| crystal | symmetry | functional | polycrystalline transverse sound velocity [km s⁻¹] | elastic Debye temperature θD [K] |
|---|---|---|---|---|
| PtK2I3Br | No. 38 | MACE-MPA-0+D3(BJ) (machine-learned potential) | 1.280 | 124.7 |
| SrBaSH2 | No. 12 | r2SCAN meta-GGA | 2.571 | 296.4 |
| NbMnO4 | No. 119 | DFT (PBEsol) | 3.225 | 473.1 |
| Fe2CoPt2Ni | P4mm | DFT (PBEsol) | 2.832 | 405.7 |